Co4Fe2Pt9Sc (P4/mmm), (113) slab by r²SCAN -> surface energy 1.95 J/m²
BeSe2Zn (Pm), (010) slab by r²SCAN -> surface energy 0.38 J/m²
PdSbSe (P2_13), (100) slab by RPBE -> surface energy 0.27 J/m²
Li2S2Se2SnZn (Pc), (110) slab by r²SCAN -> surface energy 0.33 J/m²
GeIr4Te7 (R3), (21-31) slab by r²SCAN -> surface energy 0.74 J/m²
IrN8Ni3Se8Zr8 (R-3m), (0001) slab by r²SCAN -> surface energy 0.88 J/m²
Nb2PbS4 (R-3m), (0001) slab by r2SCAN+rVV10 -> surface energy 0.22 J/m²
C4TaWZr2 (P6_3/mmc), (10-11) slab by r²SCAN -> surface energy 2.73 J/m²
AlRu2Sc (Fm-3m), (110) slab by r²SCAN -> surface energy 2.03 J/m²
ReV2 (I4/mmm), (001) slab by LDA -> surface energy 3.85 J/m²
Cu2IrZn (R3m), (10-14) slab by r²SCAN -> surface energy 1.52 J/m²
beta-Li3N, (10-11) slab by r²SCAN -> surface energy 0.81 J/m²
Hf2SiV3 (P6_3/mmc), (11-22) slab by r²SCAN -> surface energy 2.15 J/m²
Be2NiRhTa2 (Cmcm), (001) slab, treated as non-magnetic by r²SCAN -> surface energy 2.46 J/m²
Ge3La4 (I-43d), (321) slab by r2SCAN+rVV10 -> surface energy 1.15 J/m²
Ca2Pd6Si (R-3m), (10-11) slab by r²SCAN -> surface energy 1.29 J/m²